DFT results

crystal, symmetry, case, functional, remark, result
glassy Al3O3N, -, "reaction Al-O + H2O → Al-OH + H-O of one molecule with one Al-O bond, at one 1.84 Å bond picked as typical, with the attacked Al bonded to 3 O and 1 N, and the leaving O to 3 Al at angles of 112° and 141° to the bond, before the molecule comes", r2SCAN+rVV10, a learned potential made the glass, Bader charge of the attacked Al 2.46 e; Bader charge of the leaving O -1.68 e
decomposition AlH(CH3)2F* → AlH(CH3)2* + F* over Al-terminated γ-TiAl(110), -, -, optB88-vdW//rev-vdW-DF2, the same calculation in rev-vdW-DF2 missed its lab check, activation barrier from the adsorbed reactant 0.64 eV
the reaction SiF2N(CH3)2* → SiFN(CH3)2* + F* on Si-terminated MnP-type RhSi(011) (axes b < a < c), -, -, r2SCAN+rVV10//rev-vdW-DF2, the same calculation in rev-vdW-DF2 missed its lab check, activation barrier from the adsorbed reactant 0.76 eV
cubic titanium nitride (TiN), #225, "bound I–vacancy pair, with the vacancy on the Ti site,, I with 6 N and 4 Ti neighbors", RPBE on rescaled r2SCAN geometries, "not checked against measurements; the small cell strains the interstitial, raising its energy", "binding energy of interstitial I to the vacancy (positive if they attract, without zero-point energy) 4.32 eV; binding energy of interstitial I to the vacancy (positive if they attract, with zero-point energy from r2SCAN) 4.33 eV"
amorphous indium gallium zinc oxide with an atomic ratio of In:Ga:Zn = 1:1:2, -, "O atom (bonded to 1 In, 1 Ga and 2 Zn; 3.18 Å from the defect) at an O vacancy holding one H (charge -1; as H on metal; the missing O was bonded to 1 Ga and 2 Zn; nearest metals Ga at 1.8 Å, Zn at 2.0 Å, Zn at 2.6 Å, Zn at 3.2 Å and Zn at 3.7 Å)", r2SCAN, "not checked against measurements; a learned potential made the glass; it may ionize in a larger cell; metals trap two of the electrons, and in HSE06 such forms are almost never as stable as charge +1; includes a lasting rearrangement of the glass; without the cell's charged background, about 0.2 eV higher per unit of positive charge; with the core hole its sign may differ", initial-state O 1s binding-energy shift (relative to its element's mean in the defect-free film) 0.05 eV; initial-state O 1s binding-energy shift (relative to the same atom without the defect) 0.09 eV
amorphous InGaZnO4 (cooled at 3 K/ps), -, "Zn atom (bonded to 4 O; 3.49 Å from the defect) at an O vacancy holding one H (charge +1; as H on metal; the missing O was bonded to 2 Ga and 1 Zn; nearest metals Ga at 1.7 Å, Zn at 1.8 Å, Ga at 2.1 Å, Zn at 3.6 Å and In at 3.6 Å)", r2SCAN, such values missed their lab check; a learned potential made the glass; includes a lasting rearrangement of the glass, quadrupole coupling C_Q of ⁶⁷Zn 26.8 MHz; field-gradient asymmetry η 0.43
TiI2* → TiI* + I* on the Al-terminated Al3Ti(110) surface, -, -, rev-vdW-DF2, this method missed its lab check; the program warned about an electronic state, activation barrier from the adsorbed reactant 0.68 eV
gaseous SeOF4, -, name: tetrafluorooxoselenium, ωB97M-V//ωB97X-D3(BJ), -, O 2p share of the orbital emptied by vertical ionization 84 %; F 2p share of the orbital emptied by vertical ionization 13 %; root-mean-square radius of the orbital emptied by vertical ionization 1.2 Å
"Sc/Ta co-substituted Pca2₁ Hf0.5Zr0.5O2 (Sc on 12.5% of cation sites, Ta on 12.5% of cation sites)", -, "zero stress, single Hf12Zr12Sc4Ta4O64 SQS, homogeneous polarization switching via Pbcm, O ions crossing the cation planes", HSE06 on r2SCAN+rVV10 geometries, -, theoretical band gap (at the transition state) 5.05 eV
the reaction star-C4* → CCC* + C* on Ir(211), -, star-C4: three bare carbon atoms around a fourth, RPBE//rev-vdW-DF2, the surface itself rearranges, activation barrier from the adsorbed reactant 0.93 eV
a free-standing (101) film of 6 cation layers cut from tetragonal (P42/nmc) HfO2, -, "indexed on a 3.6 × 3.6 × 5.2 Å cell, bare, doped with 1 Ca for Hf and 1 O vacancy per 45 Å² cell, dopants in the middle layers", one-shot HSE06 on r2SCAN+rVV10 orbitals and geometries, not checked against measurements; the doped film is only metastable, solution energy (taking up rock-salt CaO and giving off monoclinic HfO2) -0.278 eV per Ca
hexagonal silicon carbide (SiC), #186, "Se substituting for Si at the (0001) stacking fault, (4,1) in Zhdanov notation,, 4H, Zhdanov notation read toward the Si face, charge state 0, relative to the same defect on the bulk cubic site", HSE06 on r2SCAN geometries (VASP), not checked against measurements; a lower structure may be missing, "site energy (0.3 Å from the fault's middle towards the cation face, in cubic stacking) 0.052 eV; site energy (2.2 Å from the fault's middle towards the anion face, in cubic stacking) 0.092 eV; site energy (4.7 Å from the fault's middle towards the anion face, in cubic stacking) -0.014 eV"
the aqueous cleavage of the Si-O bond of Si(OSiH3)(OH)2-OSiH3 (a cluster model of SiO2) by HF with acetic acid, -, "3 further explicit waters, etchant at 1 mol/L, its parts already together, associative path", PBE0-D3(BJ)/SMD//B3LYP-D4, "this method missed its lab check; in ωB97M-V/SMD it lies below a neighboring minimum, so is no barrier from that side", "Gibbs energy of the second transition state relative to the separated reactants (H transfer, 25 °C) 38.4 kJ/mol; Gibbs energy of the third transition state relative to the separated reactants (Si-O breaks, 25 °C) 40.4 kJ/mol"
amorphous SiO2 with 4.1 OH per 100 Å² of surface, -, "reaction O-H* + Ru(EtCp)2 → O-Ru(EtCp)* + EtCpH (Ru(EtCp)2 = bis(ethylcyclopentadienyl)ruthenium) at a full inhibitor layer of 1,3-dimethylimidazol-2-ylidene (bound by IMe + H* → C5H9N2*; 0.7 per nm²), 1.45 nm² of surface per supercell", HSE06-D3(BJ)//r2SCAN+rVV10, not checked against measurements; one patch of a glass that a learned potential made; the slab has a lower form, transition-state energy (relative to the separated reactants) 1.16 eV; activation barrier (from the adsorbed state) 2.19 eV; reaction energy (from the separated reactants to the adsorbed products) 0.28 eV; reaction energy (from the separated reactants to the separated products) 1.97 eV
an SnS-type monolayer of GeSe, -, "at +2% strain along the armchair axis with the other axis held, relaxed from a polar start", HSE06 on r2SCAN+rVV10 geometries, not checked against measurements, valence band maximum relative to the vacuum above (at 0.76 of the way from Γ to X) -5.260 eV; conduction band minimum relative to the vacuum above (at 0.76 of the way from Γ to Y) -3.214 eV
clean (0001) facet of Ru, -, "reaction [C4H11O3P]* + Ru(PhEt)(Et-chd) → [C4H11O3P]Ru(PhEt)* + Et-chd (Ru(PhEt)(Et-chd) = (1-ethyl-1,4-cyclohexadiene)(ethylbenzene)ruthenium) at a full inhibitor layer of butylphosphonic acid (bound by BuPO3H2 → PC4H10O3* + ½ H2; 5.7 per nm²), 1.57 nm² of surface per supercell", r2SCAN+rVV10, "not checked against measurements; from a constrained structure, not a true saddle; its electronic state is in doubt; the reference layer relaxed to a lower form", transition-state energy (relative to the separated reactants) 6.24 eV
"Si(100)-(2×1), with one OH and one H on each dimer, and every OH on the same side of the row", -, "surface Si atom (bonded to H and 2 Si, and to O of the adsorbate; 1.4 Å below the adsorbate-free surface's top heavy atom) beside reacted N2O (split into N2 (with no bond to the surface) and O (on Si)), coverage 0.85 per nm²", r2SCAN+rVV10, other products may be lower, bond length Si-H 1.49 Å; bond length Si-Si 2.35 Å; bond length Si-O (to the adsorbate) 1.66 Å
reaction Rh(hfac)(CO)2(g) + 4 O3(g) + 1/2 H2(g) → Rh(s) + CF3CHO(g) + CF2O(g) + 2 CO2(g) + 2 CO(g) + 4 O2(g) + HF(g), -, hfac: hexafluoroacetylacetonate, CCSD(T) with measured sublimation enthalpies, -, reaction enthalpy at 298 K -14.20 eV
an isolated pair of neutral Si and Cl atoms, -, "lowest electronic state found, positive if the Cl end is positive", scalar-relativistic r2SCAN, -, dipole moment (0.4 Å apart) -0.51 D; dipole moment (0.45 Å apart) -0.62 D; dipole moment (0.5 Å apart) -0.65 D; dipole moment (0.6 Å apart) 1.05 D; dipole moment (0.7 Å apart) 1.43 D; dipole moment (0.8 Å apart) 1.65 D
first intermediate in the aqueous cleavage of the Si-O bond of SiF3-OSi(OH)3 (a cluster model of SiO2) by OH⁻ with N(CH3)4⁺, -, "3 further explicit waters, etchant at 1 mol/L, its parts already together, associative path; at this point: adduct", ωB97M-V/SMD//B3LYP-D4, -, Si-O Wiberg bond order (bond to the leaving group) 0.68; intrinsic atomic orbital charge on the central Si 1.99 e; intrinsic atomic orbital charge on the leaving O -1.03 e
gaseous ClF3, -, name: chlorine trifluoride, binary-encounter-Bethe (BEB) theory on Hartree-Fock orbitals with an ωB97M-V threshold, not checked against measurements, total electron-impact ionization cross section at 200 eV 5.17 Å²; total electron-impact ionization cross section at 500 eV 3.43 Å²; total electron-impact ionization cross section at 1000 eV 2.19 Å²
amorphous HfO2 with 6.7 OH per nm², -, "reaction O-H* + MoO2Cl2 → O-MoO2Cl* + HCl at a full inhibitor layer of butylphosphonic acid (bound by BuPO3H2 + OH* → PC4H10O3* + H2O; 3.3 per nm²), 1.19 nm² cell, gas at 10 Pa", transition-state theory on rev-vdW-DF2//r2SCAN+rVV10, not checked against measurements; one patch of a glass that a learned potential made; with estimated vibrations, log10 of the rate constant of the reaction from the adsorbed state in s⁻¹ (400 °C) 6.7
amorphous Al2O3 with 7.2 OH per 100 Å² of surface, -, "reaction C4H7O2* + H* → nPrCOOH at a full inhibitor layer of butanoic acid (bound by nPrCOOH + OH* → C4H7O2* + H2O; 4.5 per nm²), 1.11 nm² of surface per supercell", transition-state theory on r2SCAN+rVV10, this method missed its lab check on layers' densities and losses; one patch of a glass that a learned potential made; other bonds change too; the slab has a lower form, Arrhenius activation energy of desorption of the gaseous product (250 °C) 1.31 eV; log10 of the prefactor of desorption of the gaseous product in s⁻¹ (250 °C) 18.9; log10 of the rate constant of desorption of the gaseous product in s⁻¹ (250 °C) 6.3
"Lu/Nb co-substituted Pca2₁ HfO2 (Lu on 3.12% of cation sites, Nb on 3.12% of cation sites)", -, "zero external stress, single Hf30LuNbO64 SQS cell, concerted ferroelectric switching via tetragonal geometry", r2SCAN+rVV10, not checked against measurements, "switching barrier 77.6 meV per formula unit; energy of the reversed state relative to the start, with the dopants left in place -1.1 meV per formula unit; spontaneous polarization (half the charge switched along c) 53.9 μC/cm²"
surface reaction CH3C(C)O_ads → CH2C(C)O_ads + H_ads on single-crystal Mo(110), -, -, harmonic transition-state theory on rev-vdW-DF2, this method missed its lab check on barriers, "log10 of the forward rate constant in s⁻¹ (200 °C) 8.0; log10 of the forward rate constant in s⁻¹ (300 °C) 8.8; log10 of the forward rate constant in s⁻¹ (400 °C) 9.4; log10 of the backward rate constant in s⁻¹ (300 °C, per site at unit coverages) 6.3"
amorphous indium gallium zinc oxide (In:Ga:Zn = 1:1:4 in atomic ratio) with interstitial hydrogen, -, "156-atom supercell, sample 3, E_F at the CBM, referenced to ½H2", DD-PBE0, "a learned potential made the glass; the activation energy is too high, to judge by measurements", lowest formation energy plus long-range migration barrier (charge +1) 0.68 eV
reaction CH3C(CH2)NCHCNC* → CH3C(CH2)NCHC* + CN* on Ni-terminated δ-Ni2Si(100) (axes b < a < c), -, -, harmonic transition-state theory on rev-vdW-DF2, this method missed its lab check on barriers, log10 of the forward rate constant in s⁻¹ (200 °C) 4.3; log10 of the forward rate constant in s⁻¹ (300 °C) 5.9; log10 of the forward rate constant in s⁻¹ (400 °C) 7.0
the reaction Sc(MeCp)2* + H* → Sc(MeCp)* + MeCpH* on Al/Sc-terminated Al3Sc(111), -, MeCpH: 1-methylcyclopentadiene, optB88-vdW//rev-vdW-DF2, this method puts whole depositions too far uphill, reaction energy (each species adsorbed separately) 0.75 eV
"monoclinic HfO2, space group P21/c, doped with scandium (6.25% of cation sites) and containing 1.56% compensating oxygen vacancies", -, "in-plane lattice fixed to the polar phase's (111) plane at 0% biaxial strain, most stable orientation of this phase, one Hf30Sc2O63 special quasirandom structure", r2SCAN+rVV10, the monoclinic phase is strongly distorted, density 9.605 g/cm³; effective polar phonon frequency 278 cm-1
rock-salt SnP, Fm-3m, r2SCAN structure, r2SCAN + Boltzmann transport with a constant relaxation time, this method missed its lab check on Hall coefficients for a constant mean free path, ordinary weak-field Hall coefficient at 295 K (negative if electron-like) -1.92 ×10⁻¹⁰ m³/C
the aqueous cleavage of the Si-Br bond of Si(SiH3)3-Br (a cluster model of silicon after a halogen's etch) by water, -, "3 further explicit waters, in pure water, associative path", ωB97M-V/C-PCM//B3LYP-D4, this method missed its lab check, "Gibbs energy of the reactant complex relative to the separated reactants (25 °C) 21.8 kJ/mol; Gibbs energy of the intermediate relative to the separated reactants (adduct, 25 °C) 7.1 kJ/mol; Gibbs energy of the second transition state relative to the separated reactants (Si-Br breaks and H transfer, 25 °C) 13.8 kJ/mol; Gibbs energy of the product complex relative to the separated reactants (25 °C) 7.8 kJ/mol"
CoSi, P213, C trapped at a vacancy of Si, PBEsol on rescaled r2SCAN geometries, not checked against measurements, log10 of the vacancies per host atom needed to trap half of the C (100 °C) -45.1; log10 of the vacancies per host atom needed to trap half of the C (400 °C) -25.4; log10 of the vacancies per host atom needed to trap half of the C (800 °C) -16.2